formula	symmetry	case	method	surface energy [J/m²]
rhombohedral Na4CdAs2	R-3m	(11-20)-oriented surface, film 10.2 angstroms in thickness	r2SCAN	0.39
tetragonal Hf2MoSi2	P4/mbm	(100)-oriented surface, film 13.2 angstroms in thickness	PET-OMAD-S (machine-learned potential)	2.57
orthorhombic CsI2Br	Pnma	(010)-oriented surface, film 13.1 angstroms in thickness	PBEsol	0.07
rhombohedral In2CoNiSb2	R3m	(11-20)-oriented surface, film 4.3 angstroms in thickness	MACE-MPA-0 (machine-learned potential)	0.67